Simulation summary

1. Cu (copper) [#225], substitutional Ag-F pair (both on Cu sites), 108-site supercell: DFT (r2SCAN) (remark: this method missed its lab check on indium's pairs in Cu and Ag) E_b of the most stable configuration found (E_b > 0 for attraction) 0.191 eV
2. Al (aluminium) [#225], interstitial N paired with Mn substituting for Al, 108-site supercell: PBEsol on rescaled r2SCAN geometries (remark: not checked against measurements; takes r2SCAN's k-mesh correction, which is too large for this functional; may not be converged with the k-mesh) E_b of the most stable configuration found (E_b > 0 for attraction) 0.080 eV